[r2SCAN+rVV10] Nb3Se2 (I4/mmm, No. 139): E_form = -0.72 eV/atom
[r2SCAN+rVV10] Mn2CaP2 (I4/mmm, No. 139): E_form = -0.92 eV/atom
[r2SCAN+rVV10] MnNi2 (Immm): E_form = -0.13 eV/atom
[DFT-r2SCAN] Y2Cu5Bi (Pmm2): E_form = -0.27 eV/atom
[r2SCAN+rVV10] SiTeS4 (P-1): E_form = -0.28 eV/atom
[DFT-r2SCAN] HfCu2O3 (P2_1/c, No. 14): E_form = -2.10 eV/atom
[r2SCAN+U] Co2FeSbO6 (R3): E_form = -1.54 eV/atom
[DFT-r2SCAN] CaFe2N3 (Cmc21): E_form = -0.45 eV/atom
[DFT-r2SCAN] MnNaRb2H6 (Fm-3m, No. 225): E_form = -0.21 eV/atom
[r2SCAN+rVV10] ScAg2SbO5 (I4/mmm, No. 139): E_form = -1.52 eV/atom
[DFT-r2SCAN] CsAg2F5 (C2/c): E_form = -1.77 eV/atom
[r2SCAN+rVV10] HfBaSe3 (Pnma, No. 62): E_form = -1.94 eV/atom